DFT results

r2SCAN+rVV10 gives P21/c-phase ZrO2 doped with calcium (3.12% of cations), with oxygen vacancies on 1.56% of oxygen sites for charge compensation and on another 1.56% without compensation (unstressed, disorder represented by a single Zr31CaO62 quasirandom cell) a density of 5.699 g/cm³ and an effective polar phonon frequency of 348 cm-1.
r2SCAN+rVV10 predicts that monoclinic Hf0.5Zr0.5O2 (P21/c) alloyed with Ce at 12.5% of the metal sites (coherent with the (111) plane of the polar phase at +2% biaxial strain, in its own most stable orientation, one SQS supercell (Hf14Zr14Ce4O64)) has a density of 8.048 g/cm³ and an effective polar phonon frequency of 320 cm-1.
r2SCAN+rVV10 gives t-phase Hf0.5Zr0.5O2 (P42/nmc) with 3.12% Be (cation-site basis) and 1.56% compensating O vacancies (O-site basis) (coherent with the (001) plane of the polar phase at -2% biaxial strain, in its own most stable orientation, one SQS supercell (Zr16Hf15BeO63)) a density of 8.251 g/cm³ and an effective polar phonon frequency of 232 cm-1.
rev-vdW-DF2 gives solid Ga2(NEt2)2(tBu)Cl3 (molecular crystal, SG P21/c, 4 f.u./primitive cell) a density of 1.582 g/cm³ and a lattice constant along the unique axis of 12.010 Å.
r2SCAN+rVV10 gives t-phase Hf0.5Zr0.5O2 (P42/nmc) with 12.5% Sc (cation-site basis) and 3.12% compensating O vacancies (O-site basis) (coherent with the (001) plane of the polar phase at -2% biaxial strain, in its own most stable orientation, one SQS supercell (Hf14Zr14Sc4O62)) a density of 7.884 g/cm³ and an effective polar phonon frequency of 227 cm-1.
rev-vdW-DF2 predicts that solid Pt(C8H8F6NO2)2 (C8H8F6NO2 has SMILES COCCN=C(C=C([O-])C(F)(F)F)C(F)(F)F) (hypothetical molecular crystal isostructural with the Pd analogue, space group P-1, 2 f.u. per primitive cell, ordered approximation to a disordered crystal) has a density of 2.282 g/cm³.
PBEsol gives random substitution of nitrogen by hydrogen in tantalum(III) nitride (TaN) [Fm-3m] (concentration 12% on the nitrogen sublattice, 5.8 per 100 sites overall) (remark: the perfect host distorts too) a density of 15.5 g/cm³ and a volume change from the perfect crystal with as many sites (uncertain by 0.5 points or more) of -0.9 %.
r2SCAN+rVV10 gives the tetragonal P42/nmc phase of ZrO2 with 12.5% of its cations replaced by Y, one adjacent cation plane after another along the c axis of the polar phase, and 3.12% of its O atoms removed for charge neutrality (fully relaxed Zr28Y4O62 supercell) (remark: the tetragonal cell is distorted, and is tetragonal only on average; the atoms moved further after the cell was relaxed, which leaves some stress) a density of 5.960 g/cm³.
PBEsol gives random substitution of tungsten by aluminum in ditungsten nitride (W2N) [I41/amd] (concentration 18% on the tungsten sublattice, 12.0 per 100 sites overall) a density of 15.4 g/cm³ and a volume change from the perfect crystal with as many sites (uncertain by 0.5 points or more) of -1.3 %.
r2SCAN+rVV10 predicts that a-SiC:H (42 at.% H, Si40C44H60) (5 configurations, 144 atoms/cell) (remark: the glass is a bond-switching model) has a density of 1.96 g/cm³.
r2SCAN+rVV10 gives polar orthorhombic (Pca21) Hf0.5Zr0.5O2 with Si on 6.25% of the cation sites ((111) film, equibiaxial strain -1%, one SQS realization, cell contents Hf15Zr15Si2O64) a density of 8.047 g/cm³ and an effective polar phonon frequency of 292 cm-1.
r2SCAN+rVV10 gives Li-doped wurtzite Zn0.67Mg0.33O with 8.33% cation substitution and compensating O vacancies on 4.17% of O sites (unstressed, disorder represented by a single Zn28Mg16Li4O46 quasirandom cell) a density of 4.385 g/cm³, an effective polar phonon frequency (perpendicular to c) of 436 cm-1 and an effective polar phonon frequency (along c) of 396 cm-1.